First-principles data

At the r²SCAN level, Ba$_{4}$PbTi$_{3}$O$_{12}$ in Im$\bar{3}$m shows a mean Bader charge on barium atoms of 1.58 e, a mean Bader charge on lead atoms of 2.18 e, a mean Bader charge on titanium atoms of 2.32 e and a mean Bader charge on oxygen atoms of -1.29 e. According to r2SCAN+U, α-FeSO$_{4}$ has a mean Bader charge on iron atoms of 1.59 e, a mean Bader charge on sulfur atoms of 4.11 e and a mean Bader charge on oxygen atoms of -1.43 e. According to r²SCAN, cubic perovskite CaCoH$_{3}$ has a mean Bader charge on calcium atoms of 1.43 e, a mean Bader charge on cobalt atoms of 0.24 e and a mean Bader charge on hydrogen atoms of -0.56 e. According to r²SCAN, W$_{8}$Mo in I4/mmm has a mean Bader charge on tungsten atoms of -0.02 e and a mean Bader charge on molybdenum atoms of 0.13 e. At the r²SCAN level, KTaCl$_{2}$F$_{4}$ in P4$_{2}$/mcm shows a mean Bader charge on potassium atoms of 0.91 e, a mean Bader charge on tantalum atoms of 3.10 e, a mean Bader charge on chlorine atoms of -0.62 e and a mean Bader charge on fluorine atoms of -0.69 e. According to r²SCAN, Sr$_{5}$Bi$_{3}$O$_{12}$ in P$\bar{1}$ has a mean Bader charge on strontium atoms of 1.62 e, a mean Bader charge on bismuth atoms of 2.42 e and a mean Bader charge on oxygen atoms of -1.28 e. At the r²SCAN level, Zr$_{2}$Pd$_{2}$In in P4/mbm shows a mean Bader charge on zirconium atoms of 1.63 e, a mean Bader charge on palladium atoms of -1.48 e and a mean Bader charge on indium atoms of -0.30 e. According to r²SCAN, Y$_{3}$NiIn$_{3}$Si$_{2}$ in P$\bar{6}$2m has a mean Bader charge on yttrium atoms of 1.58 e, a mean Bader charge on nickel atoms of -0.90 e, a mean Bader charge on indium atoms of -0.25 e and a mean Bader charge on silicon atoms of -1.55 e. According to r²SCAN, LaYbSn in I4/mmm has a mean Bader charge on lanthanum atoms of 1.33 e, a mean Bader charge on ytterbium atoms of 0.77 e and a mean Bader charge on tin atoms of -2.09 e. According to r²SCAN, Ca$_{3}$Mg$_{2}$Cu$_{4}$ in C2/m has a mean Bader charge on calcium atoms of 1.32 e, a mean Bader charge on magnesium atoms of 1.16 e and a mean Bader charge on copper atoms of -1.57 e. According to r²SCAN, Ca$_{3}$Ru$_{4}$Ga$_{4}$ in I$\bar{4}$3m has a mean Bader charge on calcium atoms of 1.39 e, a mean Bader charge on ruthenium atoms of -0.80 e and a mean Bader charge on gallium atoms of -0.24 e. At the r²SCAN level, BiGaSeO$_{6}$ in P$\bar{3}$1c shows a mean Bader charge on bismuth atoms of 2.13 e, a mean Bader charge on gallium atoms of 2.02 e, a mean Bader charge on selenium atoms of 2.90 e and a mean Bader charge on oxygen atoms of -1.18 e. At the r²SCAN level, La$_{2}$AgS$_{4}$ in P2$_{1}$/c shows a mean Bader charge on silver atoms of 0.31 e, a mean Bader charge on lanthanum atoms of 1.92 e and a mean Bader charge on sulfur atoms of -1.04 e. According to r²SCAN, BaAg2In6 in P4/mmm has a mean Bader charge on barium atoms of 1.28 e, a mean Bader charge on silver atoms of -0.50 e and a mean Bader charge on indium atoms of -0.05 e. According to r²SCAN, witherite (BaCO3) in Pnma has a mean Bader charge on barium atoms of 1.68 e, a mean Bader charge on carbon atoms of 2.33 e and a mean Bader charge on oxygen atoms of -1.34 e. According to r2SCAN+rVV10, K$_{2}$ZnSbH in P2$_{1}$/m has a mean Bader charge on potassium atoms of 0.77 e, a mean Bader charge on zinc atoms of 0.23 e, a mean Bader charge on antimony atoms of -1.20 e and a mean Bader charge on hydrogen atoms of -0.57 e. According to r²SCAN, RhGaSn3 in C2/m has a mean Bader charge on rhodium atoms of -1.01 e, a mean Bader charge on gallium atoms of 0.31 e and a mean Bader charge on tin atoms of 0.23 e. At the r2SCAN+rVV10 level, HfZr3Se8 in R-3m shows a mean Bader charge on hafnium atoms of 2.08 e, a mean Bader charge on zirconium atoms of 2.04 e and a mean Bader charge on selenium atoms of -1.03 e. At the r²SCAN level, CaPdAuSi2 in I-4m2 shows a mean Bader charge on calcium atoms of 1.43 e, a mean Bader charge on palladium atoms of -0.69 e, a mean Bader charge on gold atoms of -1.04 e and a mean Bader charge on silicon atoms of 0.15 e. According to r²SCAN, La$_{2}$CoCu in P4/mmm has a mean Bader charge on lanthanum atoms of 1.15 e, a mean Bader charge on cobalt atoms of -1.19 e and a mean Bader charge on copper atoms of -1.10 e. At the r²SCAN level, Sr$_{2}$Y$_{2}$Ge$_{2}$O in I4/mmm shows a mean Bader charge on strontium atoms of 1.37 e, a mean Bader charge on yttrium atoms of 1.69 e, a mean Bader charge on germanium atoms of -2.29 e and a mean Bader charge on oxygen atoms of -1.53 e. According to r²SCAN, CaIr$_{4}$In$_{2}$Ge$_{4}$ in I$\bar{4}$2m has a mean Bader charge on calcium atoms of 1.46 e, a mean Bader charge on iridium atoms of -1.05 e, a mean Bader charge on indium atoms of 0.68 e and a mean Bader charge on germanium atoms of 0.34 e. According to r2SCAN+U+rVV10, NiPt$_{2}$F$_{11}$ in Ibam has a mean Bader charge on nickel atoms of 1.63 e, a mean Bader charge on platinum atoms of 2.20 e and a mean Bader charge on fluorine atoms of -0.55 e. At the r2SCAN+rVV10 level, PaS3Tl in R-3 shows a mean Bader charge on thallium atoms of 0.68 e, a mean Bader charge on protactinium atoms of 2.35 e and a mean Bader charge on sulfur atoms of -1.01 e. According to r2SCAN+rVV10, CrW3S8 in P-6m2 has a mean Bader charge on chromium atoms of 1.30 e, a mean Bader charge on tungsten atoms of 1.45 e and a mean Bader charge on sulfur atoms of -0.71 e. According to r²SCAN, Y$_{5}$Ir$_{2}$Au in I4/mcm has a mean Bader charge on yttrium atoms of 1.49 e, a mean Bader charge on iridium atoms of -2.47 e and a mean Bader charge on gold atoms of -2.48 e. At the r²SCAN level, Mg$_{3}$ZnGa$_{3}$Ge$_{2}$ in P$\bar{6}$2m shows a mean Bader charge on magnesium atoms of 1.59 e, a mean Bader charge on zinc atoms of -0.72 e, a mean Bader charge on gallium atoms of -0.25 e and a mean Bader charge on germanium atoms of -1.65 e. At the r²SCAN level, Ba$_{3}$AgGa$_{2}$ in Cmmm shows a mean Bader charge on barium atoms of 1.11 e, a mean Bader charge on silver atoms of -1.10 e and a mean Bader charge on gallium atoms of -1.11 e. According to r2SCAN+rVV10, RbCdInI4 in P21/m has a mean Bader charge on rubidium atoms of 0.83 e, a mean Bader charge on cadmium atoms of 0.78 e, a mean Bader charge on indium atoms of 0.68 e and a mean Bader charge on iodine atoms of -0.57 e. According to r²SCAN, Zr$_{8}$MoSn$_{2}$ in Immm has a mean Bader charge on zirconium atoms of 0.66 e, a mean Bader charge on molybdenum atoms of -1.86 e and a mean Bader charge on tin atoms of -1.72 e. According to r²SCAN, Na$_{2}$RhP$_{2}$ in P4/mbm has a mean Bader charge on sodium atoms of 0.81 e, a mean Bader charge on rhodium atoms of -0.41 e and a mean Bader charge on phosphorus atoms of -0.60 e. At the r²SCAN level, Ti3NSe3 in P21/m shows a mean Bader charge on titanium atoms of 1.60 e, a mean Bader charge on nitrogen atoms of -1.92 e and a mean Bader charge on selenium atoms of -0.96 e.